Computed values

Task: estimate the r2SCAN ΔSCF on r2SCAN+rVV10 geometries result for a surface Al atom (bonded to 3 N, and to C of the adsorbate; 1.6 Å below the adsorbate-free surface's top heavy atom) beside reacted InMe3 (split into C2H6In (on Al and F) and CH3 (on Al)) on AlN(0001) with 75% F coverage relative to the top-layer Al sites (adsorbate coverage of 1.00 per nm²) (remark: its lab check passed, but had no case like this; the slab has an unscreened polarization field; other products may be lower).
Answer: final-state relaxation term in BE(Al 2p3/2) − BE(substrate Al 2p3/2) 0.13 eV

Task: estimate the DFT (r2SCAN) result for an In atom (bonded to 4 O; to 6 O without the defect; 2.31 Å from the defect) at an O vacancy with one H 3.2 Å away (charge -1; as H on metal; the missing O was bonded to 3 In and 1 Ga; the metals nearest to the vacant site are Zn at 1.4 Å, In at 1.8 Å, In at 2.3 Å, Ga at 3.0 Å and Ga at 3.5 Å) in amorphous InGaZnO4 of low density (5.53 g/cm³) (remark: such values missed their lab check, which had only other elements; a learned potential made the glass; metals trap two of the electrons, and in HSE06 such forms are almost never as stable as charge +1; includes a lasting rearrangement of the glass).
Answer: ¹¹⁵In NQCC (C_Q) -175 MHz and EFG tensor asymmetry 0.45

Task: estimate the DFT-PBEsol result for Hf$_{0.5}$Zr$_{0.5}$O$_{2}$, tetragonal, S.G. P42/nmc, 6.25% of cation sites occupied by Sn (epitaxial constraint: polar phase (111), biaxial strain +2%, orientation of lowest energy for this phase, 1 SQS, Hf$_{15}$Zr$_{15}$Sn$_{2}$O$_{64}$) (remark: not checked against measurements; the tetragonal cell is distorted, and is tetragonal only on average).
Answer: calculated energy gap (counting any defect levels) 3.88 eV

Q: What does hybrid DFT (HSE06) give for a Ga dangling bond (backed by two As and one O) with added SH near the interface of Al2O3 on cation-terminated In0.5Ga0.5As(001) (in the In$_{0.5}$Ga$_{0.5}$As layer, 0.3 Å from its lower cation-terminated (001) boundary with Al$_{2}$O$_{3}$ (interface 2)) (remark: one site in one model; the passivant also bonds to other atoms; this method missed its lab check)?
A: The Fermi contact coupling of 115In at the atom carrying the most spin, charge state -1 is 6659.6 MHz.

Q: What does RPBE give for a single Co adatom on the Al(111) surface whose outermost layer is one-quarter Ge (remark: the same calculation in r2SCAN+rVV10 missed its lab check on metal adatoms; the adatom is metastable, as it's lower once it enters or rearranges the surface; functionals disagree on its spin; the added element's arrangement is assumed)?
A: The E$_{ad}$, free-atom reference (negative for exothermic adsorption) is -3.225 eV.

Q: What does RPBE//r2SCAN+rVV10 give for the etch step SF6(g) → 2 F (each on 1 Si) + SF4 (on 1 Ge), where the SF4 is held only through its F, with no bond from its S to the surface (SF6 breaking its S-F bond) on bare Si$_{0.5}$Ge$_{0.5}$(100) surface, buckled-dimer p(2×2) phase (periodic slab with a lateral area of 1.22 nm²) (remark: not checked against measurements; one random arrangement of the alloy)?
A: The barrier height ΔE‡ above the adsorbed pre-reaction complex is 0.33 eV, the ΔE$_{TS}$ vs. isolated reactants is 0.49 eV, the E$_{a}$,rev is 4.69 eV and the effective barrier (largest energy rise from an earlier to a later state along the pathway) is 0.49 eV.

Q: What does optB88-vdW//rev-vdW-DF2 give for CH$_{3}$CNCH$_{3}$ adsorbate on NiAl(100), Al-terminated (remark: the same calculation in rev-vdW-DF2 missed its lab check)?
A: The E$_{f}$ [CH$_{4}$(g)/NH$_{3}$(g)/H$_{2}$(g) reference] is 1.17 eV.

Task: estimate the LAK on r2SCAN geometries result for an In atom (bonded to 5 O; 3.82 Å from the defect) at an O vacancy holding two H (charge 0; as two H on metals; the missing O was bonded to 1 In, 1 Ga and 2 Zn; nearest metals Zn at 1.9 Å, Zn at 2.0 Å, In at 2.2 Å, Ga at 2.3 Å and Ga at 3.6 Å) in amorphous In-Ga-Zn oxide (In:Ga:Zn = 1:4:1) (remark: such values missed their lab check, which had only other elements; a learned potential made the glass; includes a lasting rearrangement of the glass).
Answer: ¹¹⁵In NQCC (C_Q) 116 MHz

Task: estimate the PBEsol ΔSCF on r2SCAN+rVV10 geometries result for a surface Mg atom (bonded to 3 O, and to Cl of the adsorbate; 0.4 Å above the adsorbate-free surface's top heavy atom) beside the adsorbed product of the step TiCl4 → TiCl3* + Cl* on bare MgO (100) substrate (adsorbate coverage of 0.71 per nm²) (remark: its lab check passed, but had no case like this; its calibration, in a metal, may not carry over; the product may have lower forms).
Answer: E$_{B}$(Mg 2p3/2) (adsorbate-free surface E$_{vac}$ = 0, calibrated to one experimental line) 53.51 eV

Q: What does PBEsol ΔSCF on r2SCAN+rVV10 geometries give for a surface Hf atom (bonded to 6 O, and to O of the adsorbate; 1.1 Å below the adsorbate-free surface's top heavy atom) beside intact adsorbed H2O2 on hydroxylated m-HfO$_{2}$(001) slab with 7.6 bridge-bonded OH per nm² of surface (adsorbate coverage of 0.95 per nm²) (remark: its lab check passed, but had no case like this; its calibration, in a metal, may not carry over; less sure for a transition metal in a compound)?
A: The E$_{B}$(Hf 4f7/2) (adsorbate-free surface E$_{vac}$ = 0, calibrated to one experimental line) is 21.01 eV.

Q: What does hybrid DFT (HSE06) give for the Zn$_\text{Al}$–Vac$_\text{Al}$ center in α-Al$_{2}$O$_{3}$ (R-3c) (energetically preferred configuration in each charge state) (remark: the spin is unsure; the supercell may bias an open shell's anisotropy; not checked against measurements)?
A: The change in charged-state formation energy at E$_{F}$ = VBM, q = -1, hydrostatic ΔV/V = -1.5% is 215 meV, the change in charged-state formation energy at E$_{F}$ = VBM, q = -1, hydrostatic ΔV/V = +1.5% is -233 meV, the formation enthalpy change of the defect in charge state -1 with -2% equibiaxial strain in the (001) plane, Fermi energy at the valence-band edge is 295 meV, the formation enthalpy change of the defect in charge state -1 with +2% equibiaxial strain in the (001) plane, Fermi energy at the valence-band edge is -686 meV, the formation energy at -1% strain under [100] uniaxial stress relative to the unstrained crystal, charge state -1, energetically most favourable orientation, Fermi level at the valence band maximum is 49 meV and the formation energy at +1% strain under [100] uniaxial stress relative to the unstrained crystal, charge state -1, energetically most favourable orientation, Fermi level at the valence band maximum is -130 meV.

Task: estimate the harmonic transition-state theory on optB88-vdW//rev-vdW-DF2 result for the surface step SiH$_{3}$N(CH$_{3}$)$_{2}$(ads) → N(CH$_{3}$)$_{2}$(ads) + SiH$_{3}$(ads) on Ni/Si-terminated NiSi(111) with a preadsorbed Cl coverage of 6.9 nm⁻² (simulation cell of 1.16 nm² in the surface plane) (remark: the same calculation in rev-vdW-DF2 missed its lab check on clean surfaces' barriers; the layer rearranges into a higher form than its reference, and a lower one may exist; only an estimate, as no saddle converged; may be too fast, as any rise to the separated fragments isn't counted).
Answer: log10 k$_{f}$(200 °C) in s⁻¹ -5.0, log10 k$_{f}$(300 °C) in s⁻¹ -2.3, log10 k$_{f}$(400 °C) in s⁻¹ -0.3 and base-10 logarithm of the reaction probability per incident gas molecule at 300 °C, if not blocked by the layer -13.3

Task: estimate the HISS result for the point defect Cu$_\text{Y}$ in cubic O$_{3}$Y$_{2}$ (Ia-3) (Y site with O coordination number 6 and average bond distance 2.28 Å, supercell moment 1 μB for charge +1, 2 μB for charge 0, metastable atomic arrangement for charge 0).
Answer: generalized coordinate change ΔQ, charge states +1/0 2.34 amu^½ Å and maximum atomic displacement between charge states +1 and 0 0.28 Å

Q: What does transition-state theory on r2SCAN+rVV10 with PBEsol's prefactor give for a single Rh adatom at a B-type step on Rh(111) with 50% In in the edge row, at every other site (remark: this method missed its lab check on barriers; the adatom is metastable, as it's lower once it enters or rearranges the surface; the slab's magnetism may be an artefact; the added element's arrangement is assumed; the prefactor is assumed, and may be tenfold off)?
A: The step-edge exchange rate per path for adatom descent at 25 °C is 3.4e+08 s⁻¹, the step-edge exchange rate per path for adatom descent at 100 °C is 2e+09 s⁻¹ and the step-edge exchange rate per path for adatom descent at 250 °C is 1.5e+10 s⁻¹.

Task: estimate the BEEF-vdW on rescaled rev-vdW-DF2 geometries result for Sc substituting for one Si atom at a depth of 0.5 Å in Si-terminated tetragonal WSi$_{2}$(112) (relaxed Sc position: off-site) (remark: the same calculation in rev-vdW-DF2 missed its lab check on pure metals).
Answer: reaction energy ΔE for host + Sc(s) → Sc-substituted host + Si(s) -0.85 eV and E$_{segr}$ from a like site at 4.4 Å depth to this site (negative if exothermic) -1.92 eV

Task: estimate the PBEsol ΔSCF on r2SCAN+rVV10 geometries result for a Si atom (in C3H9Si; bonded to 3 C, and to O of the surface) of reacted SiMe3F (split into C3H9Si (on O) and F (on Zr)) on bare monoclinic ZrO2(-111) (coverage 0.75 per nm²) (remark: not checked against measurements; other products may be lower).
Answer: core-level Si 2p3/2 binding-energy shift (relative to Si bonded to F and 3 C in gaseous SiMe3F) -1.12 eV

Task: estimate the RPBE-D3(0) on r2SCAN+rVV10 geometries result for one CO molecule on an unsupported monolayer of h-BN perforated by an 16-atom pore with the four-ring pyrene geometry and 10 singly H-capped rim atoms (relaxed defect has inequivalent sides, one taken as the top) (remark: r2SCAN+rVV10 missed its lab check on the few such cases measured; partly strain, at r2SCAN+rVV10's lattice constant; this method shows no barrier at that structure).
Answer: penetration barrier from the upper-side physisorption minimum -0.007 eV

Task: estimate the rev-vdW-DF2//r2SCAN+rVV10 result for the reaction Zr(CF3COO)2* + CF3COOH(g) → Zr(CF3COO)3* + H* (on O) at a top Zr atom (originally bonded to 6 O) on bare monoclinic ZrO2(-111) (1.33 nm² cell) (remark: not checked against measurements; a state may be metastable).
Answer: ligand uptake energy (negative = exothermic) -1.69 eV

Task: estimate the rev-vdW-DF2 result for the band of the umbrella of CH3 bonded to N (one mode per cell) at the reacting site after the step O-H* + (O)2Hf(NEtMe)2* → (O)3Hf(NEtMe)* + HNEtMe (earlier: Hf(NEtMe)4 binds at O-H and loses NEtMe as HNEtMe, then the grafted group loses NEtMe as HNEtMe to another O-H) on amorphous SiO2 with 4.1 OH per nm² (1.5 nm² cell) (remark: not checked against measurements; one small patch, and a learned potential made the glass; the product may have lower forms).
Answer: IR intensity per cell with the field normal to the surface 2.2 km/mol

Q: What does DFT (LDA) give for polar orthorhombic (Pca21) HfO2 with Y on 6.25% of the cation sites and V on 6.25% of the cation sites (stress-free, one quasi-random Hf28Y2V2O64 cell, single domain, axis 1 the long one and 3 along the polarization as counted from fluorite) (remark: not checked against measurements)?
A: The piezoelectric strain constant d$_{31}$ is -10.2 pm/V, the piezoelectric strain constant d$_{32}$ is -2.3 pm/V, the piezoelectric strain constant d$_{15}$ is -7.8 pm/V and the piezoelectric strain constant d$_{24}$ is 6.3 pm/V.

Q: What does DD-PBE0 on r2SCAN geometries give for an excess In atom in non-crystalline CaMgSi$_{2}$O$_{6}$ (in the 0 charge state, mean over the most stable site of each cell) (remark: not checked against measurements; a learned potential made the glass)?
A: The solution energy relative to an isolated In atom is 0.41 eV.

Q: What does hybrid DFT (HSE06) give for interstitial O in non-crystalline In-Zn oxide of metal ratio In:Zn = 5:1 (site whose q = 0 relaxed structure is a peroxide, In–O distances 2.13 and 2.21 Å to one O and 2.14, 2.33 and 2.63 Å to its partner) (remark: a learned potential made the glass; not checked against measurements, and a related check on crystals missed; a single hole may be bound too weakly; one site in one model; includes a lasting rearrangement of the glass)?
A: The acceptor level (1−/0) below E$_{c}$ is -0.10 eV.

Task: estimate the DFT (r2SCAN) result for the O$_\text{S}$–Ti$_\text{Mo}$ center in 2H-MoS$_{2}$ (2H polytype, at the measured lattice, charge 0, Cs symmetry, local vibrational mode: the 4th highest of 4, mostly of atoms other than the defect's O, in a phonon gap).
Answer: largest single-atom fractional contribution to the kinetic energy of the mode among 3 nearby sulfur atoms 0.19, higher of the kinetic energy distribution (KED) fractions for the 2 molybdenum atoms 2.04 Å from the defect's oxygen 0.15, kinetic energy fraction of the mode localized on the smaller contributor of the 2 Mo neighbors at 2.04 Å from the defect O 0.14, fraction of the mode's kinetic energy on a Ti atom 1.99 Å from the defect's O atom 0.10, fractional contribution of a nearby sulfur atom to the kinetic energy of the mode (2nd highest of 3 such contributions) 0.08 and fraction of the mode's kinetic energy on a nearby S atom (3rd largest contribution among 3 such atoms) 0.07

Q: What does HSE06 ΔSCF on r2SCAN geometries give for an O atom (neighbours Ga at 1.89 Å (which has 4 O), Ga at 1.91 Å (5 O), Ga at 2.05 Å (5 O); 2.55 Å from the defect) at an O vacancy (charge +2; the missing O was bonded to 3 Ga and 1 Zn; nearest metals Ga at 1.9 Å, Ga at 2.3 Å, Zn at 2.5 Å, Ga at 2.8 Å and Ga at 3.0 Å) in amorphous ternary oxide containing gallium and zinc in a mole ratio of 5 to 1 (remark: not checked against measurements; a learned potential made the glass; includes a lasting rearrangement of the glass; without the cell's charged background, about 0.2 eV higher per unit of positive charge)?
A: The ΔE$_{B}$(O 1s) with respect to the pristine-film O average is 0.57 eV.